DFT results

[BLYP] KI2 (space group C2/m): E_form = -1.1 eV atom⁻¹
[GGA-PBEsol] monoclinic AgCdAlSe3 (space group Cm): E_form = -0.5 eV atom⁻¹
[GGA-PBEsol] trigonal Hg4STe3 (space group P3m1): E_form = -0.1 eV atom⁻¹
[PBEsol+D3(BJ)] rhombohedral Zn4SSe2Te (space group R3m): E_form = -0.5 eV atom⁻¹
[WC] cubic LaCu4In (space group F-43m): E_form = -0.2 eV atom⁻¹
[SCAN+rVV10] triclinic MgCdSeS (space group P1): E_form = -1.1 eV atom⁻¹
[r2SCAN+rVV10] cubic CrMn2Pd (space group Fm-3m) (remark: doubtful: it includes the strain energy of another functional's geometry): E_form = 0.1 eV atom⁻¹
[HSE] tetragonal Mg6AgGa (space group I4/mmm) (remark: doubtful: it includes the strain energy of another functional's geometry): E_form = -0.1 eV atom⁻¹
[LDA] trigonal Ti2NbIr9 (space group P-3m1): E_form = -0.7 eV atom⁻¹
[HSE] tetragonal Ti2Nb (space group I4/mmm): E_form = 0.1 eV atom⁻¹
[GGA-PBEsol] monoclinic TaW2Nb (space group Pm): E_form = -0.1 eV atom⁻¹
[r²SCAN] rhombohedral Ba2AuAl2 (space group R-3m): E_form = -0.4 eV atom⁻¹
[r²SCAN] tetragonal Al4P2AsSb (space group I-42m): E_form = -0.6 eV atom⁻¹
[HSE] tetragonal Ca3W2P6 (space group I4/mmm): E_form = -0.5 eV atom⁻¹
[SevenNet-0+D3(BJ) (machine-learned potential)] monoclinic Sb2OSSe (space group C2/m): E_form = -0.7 eV atom⁻¹
[HSE] hexagonal NbRuCu (space group P6_3/mmc): E_form = 0.0 eV atom⁻¹
[GGA-PBEsol] CsKO (space group R3m): E_form = -1.1 eV atom⁻¹
[AM05] orthorhombic InGaNSb (space group Pmn2_1) (remark: doubtful: it includes the strain energy of another functional's geometry): E_form = -0.1 eV atom⁻¹
[r²SCAN] SrCaSn (space group F-43m): E_form = -0.7 eV atom⁻¹
[LDA] tetragonal KSr2Nb3O10 (space group P4/mmm) (remark: doubtful: it includes the strain energy of another functional's geometry): E_form = -3.2 eV atom⁻¹
[PET-MAD-S 1.6+D3(BJ) (machine-learned potential)] orthorhombic Rb2PdCl2FBr (space group Amm2): E_form = -1.8 eV atom⁻¹
[r2SCAN+SOC] Ca2SrBr6 (space group P-62m): E_form = -2.4 eV atom⁻¹
[HSE] CrCu3Te3Se (space group R3m): E_form = -0.2 eV atom⁻¹
[rev-vdW-DF2] tetragonal BaAl2Te4 (space group I422): E_form = -1.0 eV atom⁻¹
[RPA@r2SCAN] trigonal HfVW (space group P3m1): E_form = 0.1 eV atom⁻¹
[HSE] SrMgAl3 (space group I-4m2): E_form = -0.2 eV atom⁻¹
[HSE] CaPtSiGe2 (space group I4mm) (remark: doubtful: it includes the strain energy of another functional's geometry): E_form = -0.6 eV atom⁻¹
[rev-vdW-DF2] orthorhombic Si3GeS4Se4 (space group Imm2) (remark: doubtful: it includes the strain energy of another functional's geometry): E_form = -0.5 eV atom⁻¹
[r2SCAN+D3(BJ)] Cd2HgZnSe4 (space group P3m1) (remark: doubtful: it includes the strain energy of another functional's geometry): E_form = -0.6 eV atom⁻¹
[r²SCAN] orthorhombic ZrFe3Co2 (space group Imm2): E_form = -0.2 eV atom⁻¹
[r2SCAN+D3(BJ)] monoclinic Bi2OSe2 (space group C2/m): E_form = -0.7 eV atom⁻¹
[RPA@r2SCAN] InSnSb2 (space group R-3m): E_form = 0.0 eV atom⁻¹